First-principles data

crystal & symmetry & system & method & remark & result \\
\hline
aqueous reaction HF + H14Si9 (SMILES [SiH2]1[SiH]2[SiH2][SiH]3[SiH2][SiH]1[SiH2][SiH]3[SiH2]2) → H15FSi9 (SMILES F[SiH]1[SiH2][SiH]2[SiH2][SiH]([SiH3])[SiH2][SiH]1[SiH2]2) & - & undissociated molecules at 1 mol/L in pure water, no explicit solvent & PBE0-D3(BJ)/SMD//B3LYP-D4 & checked against only a few measurements; the continuum hydrates HF too weakly & ΔG$_{rxn}$ at 25 °C -48.1 kJ/mol \\
gas-phase dissociation ZnCp2⁻ (rearranged) → ZnCp⁻ + Cp & - & - & ωB97M-V//ωB97X-D3(BJ) & not checked against measurements & energy of dissociation at 0 K 1.12 eV \\
SiC & #216 & Ge substituting for Si at an intrinsic stacking fault (ISF) on (111), charge 0 & r2SCAN (VASP) & not checked against measurements; no larger than its uncertainty & change in the fault energy per 1% of sites (of the Si sites, estimated for a dilute random solution) 0.4 mJ/m² \\
anatase TiO2 with 1 Dy for Ti and 1 Ta for Ti in 8 formula units & - & lowest arrangement found, stress-free, space group P1, the ideal anatase cell's axes a ≤ b, single domain at 0 K and fixed strain & r2SCAN+rVV10 with PBEsol's Born charges and ε∞ & this method missed its lab check; functionals disagree on whether it's polar; the cell is polar, so this may be a frozen ferroelectric's response & isotropic average of the static dielectric tensor 45.3; static dielectric constant ε$_{0}$ in the a direction 53.1; static relative permittivity along the b axis 59.8; zero-frequency relative permittivity for E ∥ c 23.0 \\
non-crystalline HfO$_{2}$ with 6.7 surface OH groups per square nanometer & - & HfCl4 adsorbed, 1.19 nm² cell & transition-state theory on r2SCAN+rVV10 & not checked against measurements; one patch of a glass that a learned potential made & Arrhenius E$_{a}$ for molecular desorption at 250 °C 2.73 eV; log10 of the prefactor of molecular desorption in s⁻¹ at 250 °C 17.6; log10 of the rate coefficient for molecular desorption in s⁻¹ at 150 °C -15.0; log10 of the rate coefficient for molecular desorption in s⁻¹ at 250 °C -8.7; log10 of the rate coefficient for molecular desorption in s⁻¹ at 350 °C -4.5; log10 of the rate coefficient for molecular desorption in s⁻¹ at 450 °C -1.5 \\
gas-phase dissociative ionization e⁻ + In(CH2SiMe3)Cl2 → In(CH2SiMe3)Cl⁺ + Cl + 2 e⁻ & - & - & B2GP-PLYP-D3(BJ)//ωB97X-D3(BJ) & not checked against measurements & thermochemical threshold E$_{th}$(0 K) 10.47 eV \\
non-crystalline Al$_{2}$O$_{3}$ with 7.2 surface OH groups per square nanometer & - & reaction O-H* + Ti(NMe2)4 → O-Ti(NMe2)3* + HNMe2 (Ti(NMe2)4 = tetrakis(dimethylamido)titanium), 1.11 nm² cell & ωB97M-V//r2SCAN+rVV10 & not checked against measurements; one patch of a glass that a learned potential made; other bonds change too; the gaseous product is hardly bound there; the slab has a lower form & ΔE, separated reactants → adsorbed products -1.55 eV \\
InGaZnO$_{4}$ in the amorphous state & - & Zn atom (neighbours O at 1.85, 1.92, 2.11 and 2.16 Å; nearest metal Ga at 2.82 Å; 2.77 Å from the defect) at an O vacancy (charge +1; the missing O was bonded to 1 Ga and 3 Zn; nearest metals Ga at 1.6 Å, Zn at 2.0 Å, Zn at 2.7 Å, Zn at 2.8 Å and Ga at 3.6 Å) & LAK on r2SCAN geometries & not checked against measurements; a learned potential made the glass; the isotropic part lacks core polarization; this form is never the stable one in HSE06 & isotropic value of the ⁶⁷Zn hyperfine A tensor -5.9 MHz; smallest-magnitude principal value of the ⁶⁷Zn hyperfine tensor -4.9 MHz; intermediate-magnitude ⁶⁷Zn A-tensor principal component -6.0 MHz; largest-magnitude principal value of the ⁶⁷Zn hyperfine tensor -6.8 MHz \\
ZrO$_{2}$:(Y,Nb) in the polar Pca2₁ phase, on 6.25% and 6.25% of cation sites respectively & - & clamped to the polar phase's (001) plane at -2% biaxial strain, in its own lowest orientation, one quasi-random Zr28Y2Nb2O64 cell & GGA-PBEsol & not checked against measurements & minimum pseudocubic lattice parameter 4.957 Å; middle pseudocubic lattice parameter 5.156 Å; largest of the three pseudocubic cell lengths 5.280 Å \\
Cu & #225 & P in an interstitial position, under 1 bar each of PH3 and H2, if no compound forms & r2SCAN+rVV10 on rescaled r2SCAN geometries & not checked against measurements & log10 of the phosphorus solubility (atoms per host atom) at 100 °C -29.8; log10 of the phosphorus solubility (atoms per host atom) at 400 °C -15.7; log10 of the phosphorus solubility (atoms per host atom) at 800 °C -9.1 \\
bare p(2x2) Si(100) slab with buckled Si–Si dimers & - & gain peak (mostly the umbrella of CH3 bonded to Si) in the infrared difference spectrum (after less before, reacting groups only, field normal to the surface, 20 cm-1 line width) of the step SiMe3Cl → SiMe3* + Cl*, 1.2 nm² cell & r2SCAN+rVV10 & not checked against measurements; this method's intensities are noisy on Si and Ge, and weak ones by twofold or more; the product may have lower forms & IR intensity gain per cell, expressed as a single line of equal peak height 5.9 km/mol \\
gas-phase dissociative ionization e⁻ + RhMe(CO) → Rh(CO)⁺ + CH3 + 2 e⁻ & - & - & ωB97M-V//ωB97X-D3(BJ) & not checked against measurements; unsure, as CCSD(T) disagrees & thermochemical threshold E$_{th}$(0 K) 9.81 eV \\
hydroxylated m-ZrO$_{2}$($\bar{1}$11) with 4.5 bridging OH/nm² & - & reaction O-H* + Ru(tmm)(CO)3 → O-Ru(CO)3(tmm·H)* (Ru(tmm)(CO)3 = tricarbonyl(trimethylenemethane)ruthenium) at a full inhibitor layer of butanethiol (bound by BuSH + OH* → C4H9S* + H2O; 3.0 per nm²), less one molecule per cell,, 1.33 nm² cell, gas at 10 Pa & transition-state theory on ωB97M-V//r2SCAN+rVV10 & not checked against measurements; an unconfirmed saddle; other bonds change too; the product can fall back, so it assumes a further step that takes 1 s; with estimated vibrations & log10(r$_{net}$ / s⁻¹) per site at 150 °C, competing reactions neglected -9.6; log10(r$_{net}$ / s⁻¹) per site at 250 °C, competing reactions neglected -10.4; log10(r$_{net}$ / s⁻¹) per site at 350 °C, competing reactions neglected -10.9 \\
Si$_{2}$N$_{2}$O in the amorphous state & - & reaction Si-O + NH3 → Si-NH2 + H-O of one molecule with one Si-O bond, at the bond with the lowest transition state found & r2SCAN on r2SCAN+rVV10 geometries & barely checked against measurements; a learned potential made the glass; probably about 0.2 eV too low, to judge by coupled cluster on molecules; the attacked bond doesn't fully break & energy barrier relative to the most stable pre-reaction complex at the bond 1.28 eV \\
gas-phase reaction W(C2Me2)(CO)5 → W(C2Me2)(CO)4 + CO & - & C2Me2: 2-butyne & PBE0-D3(BJ) & this method missed its lab check & bond dissociation enthalpy (BDE) at 298 K 84.5 kJ/mol; ΔS(298 K, 1 bar) for the reaction 144 J/(mol K) \\
amorphous phase of In-Ga-Zn-O with 5:1:3 cation stoichiometry & - & O atom (bonded to 4 In; 3.75 Å from the defect) at an O vacancy (charge 0; the missing O was bonded to 1 Ga and 2 Zn; nearest metals Ga at 1.6 Å, Zn at 1.7 Å, Zn at 1.8 Å, In at 3.0 Å and Ga at 3.4 Å) & r²SCAN & not checked against measurements; a learned potential made the glass; with the core hole its sign may differ & initial-state oxygen 1s core-electron binding energy minus its mean value in the film without defects 0.18 eV; O 1s binding energy shift without final-state effects, relative to the same atom in the absence of the defect -0.03 eV \\